First-principles data

According to r2SCAN, GaRb2AgF6 in #164 has a ρ of 4.087 g/cm3, a mean nearest-neighbor separation of 2.155 Å, an a-axis lattice constant of 5.992 Å, a c lattice constant of 6.043 Å and a mean bond length between the Rb site and its 9 nearest neighbours of 2.968 Å.
According to r2SCAN, Al2GaInSb4 in #115 (remark: doubtful: the pseudopotential, basis or grid may have caused an error) has a lowest optical-branch frequency at the BZ center (negative for an imaginary mode) of 41.37 cm⁻¹.
At the PET-OMAD-S+D3(BJ) (machine-learned potential) level, In5As3Sb2 in #119 shows a lowest optical-branch frequency at the BZ center (negative for an imaginary mode) of 35.77 cm⁻¹, a lattice thermal conductivity at room temperature, averaged over x, y and z of 5.755 W/mK, a lattice thermal conductivity perpendicular to the c axis at room temperature of 6.725 W/mK and an orientation-averaged phonon thermal conductivity at room temperature for isotopically pure material of 5.765 W/mK.
At the SevenNet-l3i5 (machine-learned potential) level, Pb4SiGe3 in #25 (remark: doubtful: it relaxed to a cell whose proportions differ from the given one's by over 8%; without LO-TO splitting) shows a maximum zone-center phonon frequency (no LO-TO splitting) of 357 cm⁻¹.
At the WC level, Bi2Ca5O2 in #123 shows a mh* (harmonic average over directions) of 0.172 m_e and a Γ-point frequency of the computational cell's topmost phonon branch of 429.9 cm⁻¹.
At the PBEsol level, ZnCs2O2 in #139 shows a Debye characteristic temperature from elastic data of 154.2 K.
At the r2SCAN level, Sn4Mg2S5Se in #25 (remark: doubtful: the gap is so narrow that the bands may be crossed or inverted) shows a theoretical minimum direct energy gap of 0.720 eV.
At the HSE06 level, WNbSe2Te2 in #156 (remark: doubtful: it includes the strain energy of another functional's geometry) shows a ΔHf of -0.53 eV/atom.
According to WC, Al3Cu3SiSe8 in #81 has an electron effective mass m* of 0.15 m_e.
At the r2SCAN level, In5N2PSbAs in #8 shows a ρ of 6.026 g/cm3, a mean nearest-neighbor separation of 2.363 Å, an a-axis lattice constant of 13.33 Å, a b lattice parameter of 4.012 Å, a c lattice constant of 9.911 Å and an interaxial angle β in the conventional cell of 120.4 degrees.
At the PBEsol0 level, SiO2 in #20 shows a theoretical band gap Eg of 8.23 eV. As measured, SiO2 (phase not stated) has a band gap of 9.0 eV (300 K).
At the PBEsol level, NbCsRb2Se4 in #121 shows a ΔHf of -1.00 eV/atom.
At the PBEsol+SOC level, W3Ta in #10 shows an electronic DOS in a window of about ±0.2 eV centered on the Fermi energy of 0.337 states/eV per atom and a Fermi-surface average of vF of 7.378 10⁵ m/s.
At the EAM (force field) level, Pd3MgCu2 in P-3m1 (remark: doubtful: it relaxed to a cell whose proportions differ from the given one's by over 8%) shows an arithmetic mean of the Voigt and Reuss shear moduli of 31.22 GPa, a Hill-averaged Young's modulus of 86.54 GPa, an elastic stiffness coefficient c11 of 188.9 GPa, an elastic stiffness coefficient c12 of 108.2 GPa, an elastic stiffness coefficient c13 of 83.48 GPa and an elastic stiffness coefficient c33 of 209.7 GPa.
According to PET-OMat-S (machine-learned potential), Hf3Au in Pm-3n has a lowest optical-branch frequency at the BZ center (negative for an imaginary mode) of 69.76 cm⁻¹.
At the r2SCAN+D3(BJ) level, Bi4P2S3 in #164 shows an average volume per atom of 25.4 Å^3/atom.